DFT results

hybrid DFT (HSE06) run on monoclinic Ta5Co (space group C2/m, monoclinic), (100) surface, 4.8 Å slab finished: computed band gap = 0.00 eV
rVV10 run on monoclinic Sb6Se4Te5 (space group C2/m, monoclinic), sheet, 2 layers thick finished: cleavage energy = 0.40 J/m²
DFT (PBEsol) run on NaLiMn2Cl6 (space group R3) finished: orbital moment of the most magnetic element = 0.003 μB, energy of mixing from NaMnCl3 and LiMnCl3 in the R-3 structure = 4.737 meV/atom, Poisson's ratio (Hill average) = 0.323, longitudinal speed of sound in a polycrystal = 4.243 km/s, transverse speed of sound in a polycrystal = 2.168 km/s, elastic Debye temperature = 261.3 K
DD-r2SCANH run on orthorhombic Ag2ZnSiS4 (space group Pmn2_1, orthorhombic), substitutional Ge on the Si site (GeSi), substitution level 1/4 finished: computed widest gap near the Fermi level = 2.808 eV, computed gap between filled and empty levels = 2.808 eV [measured: undoped Ag2ZnSiS4 (Pc): optical gap = 3.28 eV]